Calculated properties

[PBEsol on HSE06 geometries] β-Ga2O3, lithium substitutional on gallium paired with an aluminum substitutional on gallium, charge +1, spin 3/2, on the Ga site with 4 O at a mean 1.84 Å and the Ga site with 6 O at a mean 2.00 Å, about C1 symmetry, nucleus: O with 2 Ga at 1.90 to 2.01 Å and 1 Li at 1.92 Å, 2.97 Å from the atom with the most spin (remark: the ground state is unsure): isotropic ¹⁷O hyperfine coupling a = -11.0 MHz, axial ¹⁷O hyperfine coupling b (A∥ = a + 2b) = -31.9 MHz, quadrupole coupling eQVzz/h of ¹⁷O = -7.96 MHz, net spin on the atom (in its Voronoi cell) = 0.640 electrons
[DD-PBE0 on HSE06 geometries] monoclinic HfO2 (space group P21/c), hydrogen interstitial paired with a scandium substitutional on hafnium, charge +1, spin 1/2, about C1 symmetry, nucleus: O with 2 Hf at 2.15 to 2.19 Å and 1 Sc at 2.27 Å, with the most spin: isotropic ¹⁷O hyperfine coupling a = -42.3 MHz, axial ¹⁷O hyperfine coupling b (A∥ = a + 2b) = -117 MHz, quadrupole coupling eQVzz/h of ¹⁷O = -13.8 MHz, net spin on the atom (in its Voronoi cell) = 0.785 electrons
[DD-PBE0 on HSE06 geometries] α-Al2O3 (space group R-3c), zinc substitutional on aluminum paired with a silicon substitutional on aluminum, charge -1, spin 1/2, about C1 symmetry, nucleus: O with 3 Al at 1.80 to 1.91 Å, 2.3 Å from the atom with the most spin (remark: this charge is never the stable one): isotropic ¹⁷O hyperfine coupling a = -98.4 MHz, axial ¹⁷O hyperfine coupling b (A∥ = a + 2b) = -12.1 MHz, quadrupole coupling eQVzz/h of ¹⁷O = 2.47 MHz, net spin on the atom (in its Voronoi cell) = 0.086 electrons
[r2SCAN on HSE06 geometries] MgO, scandium substitutional on magnesium paired with a boron substitutional on magnesium, charge -1, spin 1/2, about Cs symmetry, nucleus: O with 5 Mg at 2.05 to 2.21 Å and 1 Sc at 2.13 Å, 2.96 Å from the atom with the most spin (remark: in a test radical the isotropic part was over 25% off the all-electron value): isotropic ¹⁷O hyperfine coupling a = -18.2 MHz, axial ¹⁷O hyperfine coupling b (A∥ = a + 2b) = -4.45 MHz
[DD-PBE0 on HSE06 geometries] monoclinic ZrO2 (space group P21/c), fluorine interstitial paired with a gallium substitutional on zirconium, charge -1, spin 1/2, about C1 symmetry, nucleus: O with 3 Zr at 2.05 to 2.11 Å, 4.59 Å from the atom with the most spin (remark: this charge is never the stable one): isotropic ¹⁷O hyperfine coupling a = -4.23 MHz, axial ¹⁷O hyperfine coupling b (A∥ = a + 2b) = -3.09 MHz, quadrupole coupling eQVzz/h of ¹⁷O = -0.77 MHz, net spin on the atom (in its Voronoi cell) = 0.018 electrons
[r2SCAN on HSE06 geometries] HfZrO4 (space group Pc), titanium substitutional on hafnium paired with a lanthanum substitutional on zirconium, polar orthorhombic phase, Hf and Zr in alternate (001) planes, charge 0, spin 1/2, about C1 symmetry, nucleus: O with 2 Zr at 2.05 to 2.18 Å and 1 Hf at 2.11 Å, 2.62 Å from the atom with the most spin (remark: a lower, rearranged state exists; in a test radical the isotropic part was over 25% off the all-electron value): isotropic ¹⁷O hyperfine coupling a = -9.65 MHz, axial ¹⁷O hyperfine coupling b (A∥ = a + 2b) = -9.51 MHz
[r2SCAN on HSE06 geometries] rutile GeO2, chromium substitutional on germanium, charge 0, spin 1, about D2h symmetry, nucleus: O with 2 Ge at 1.89 Å and 1 Cr at 1.90 Å, 1.9 Å from the atom with the most spin, mean of 2 alike (remark: in a test radical the isotropic part was over 25% off the all-electron value): isotropic ¹⁷O hyperfine coupling a = 4.48 MHz, axial ¹⁷O hyperfine coupling b (A∥ = a + 2b) = 2.42 MHz
[DD-PBE0 on HSE06 geometries] rutile TiO2 (space group P42/mnm), cobalt substitutional on titanium, charge +1, spin 1, about C1 symmetry, nucleus: O with 3 Ti at 1.87 to 2.01 Å, 2.79 Å from the atom with the most spin (remark: this charge is never the stable one): isotropic ¹⁷O hyperfine coupling a = -1.56 MHz, axial ¹⁷O hyperfine coupling b (A∥ = a + 2b) = -1.68 MHz, quadrupole coupling eQVzz/h of ¹⁷O = -1.68 MHz, net spin on the atom (in its Voronoi cell) = 0.018 electrons